1. Cu₃AuPd₂ (space group P4/mmm, no. 123): MACE-MPA-0 (machine-learned potential) E_f -0.1 eV per atom
2. ordered HgS₀.₂₅Se₀.₇₅ (space group Cm, no. 8), same cell size and shape as Cd₄SSe₃: MACE-MPA-0 (machine-learned potential) (remark: without LO-TO splitting) highest phonon wavenumber at q = 0 (without LO–TO splitting) 223 cm^-1
3. ZnLaSi (space group I4₁md, no. 109): N12 calculated energy gap 0.0 eV
4. GaRu₂Hf₃ (space group P4/mmm, no. 123): r2SCAN+D3(BJ) atomic volume 17 Å3/atom
5. AgYS₂ (space group P4̄2₁m, no. 113): PBEsol atomic volume 21 Å3/atom
6. CuPt₂W (space group P4/mmm, no. 123), under biaxial strain of +1.5% in the (100) plane, other dimensions fixed: WC DOS within ~0.2 eV of EF 0.478 states/eV per atom, mean Fermi speed 5.363 10⁵ m/s
7. Ti₂Ge₅C₇ (space group R3m, no. 160), under biaxial strain of +2.4% in the (0001) plane: r2SCAN lattice strain Δd/d0 of the (0001) planes -1.028 %
8. YSc2In2N5 (space group I4/mmm): PBEsol calculated energy gap 0.4 eV
9. hexagonal VSi₂, +0.75% shear deformation between [112̄0] and [11̄00]: LDA (VWN) DOS within ~0.2 eV of EF 0.583 states/eV per atom
10. β-CuCNS (space group P6₃mc, no. 186), under biaxial strain of -0.5% in the (101̄0) plane: PBEsol E_strained − E_unstrained 0.373 meV/atom, mean in-plane stress (negative in compression) -0.719 GPa
11. Ag2Cu2TiSe4 (space group I-42m), on the lattice of Ag2Cu2TiS4: r2SCAN (remark: without LO-TO splitting) highest phonon wavenumber at q = 0 (without LO–TO splitting) 364 cm^-1
12. Hg₂Cs₄PAs (space group P6̄m2, no. 187): r2SCAN DOS within ~0.2 eV of EF 0.658 states/eV per atom
13. Mg₂CaN₂ (space group P3̄m1, no. 164), -1.5% strain applied along the [0001] axis: r2SCAN E_strained − E_unstrained 1.684 meV/atom, σ_uniaxial (tensile > 0) -2.617 GPa
14. L12 Cu₃Fe: SevenNet-0 (machine-learned potential) (remark: not the ground state) atomic volume 12 Å3/atom
15. AlCoB (space group P4/nmm): r2SCAN DOS within ~0.2 eV of EF 0.364 states/eV per atom, direction-averaged Drude plasma frequency 5.358 eV, intraband plasma frequency ωp (E ∥ ab) 5.500 eV, ħω_p,c 5.064 eV, ρ × λ (directional average) 10.35 10⁻¹⁶ Ω m², basal-plane ρλ 10.02 10⁻¹⁶ Ω m²
16. PdSe₂Br₂Cl₄ (space group P1̄, no. 2), at a pressure of 6 GPa: PET-OMAD-S+D3(BJ) (machine-learned potential) (remark: doubtful: the cells may differ in a second way, such as a distortion that only some of them made, so their differences needn't come from the stated change) lowest q = 0 optical phonon frequency ν_opt (minus sign if imaginary) 55.49 cm^-1